## LaCoIrSi2 [I-4m2]
PBE results
formation energy: -0.88 eV/atom

## LaZnNS [P3m1]
r2SCAN+rVV10 results
formation energy: -1.38 eV/atom

## Sr2GaTaO6 [I4/m]
r2SCAN+rVV10 results
formation energy: -3.12 eV/atom

## MgBrF [Pmmn]
r2SCAN+rVV10 results
formation energy: -2.66 eV/atom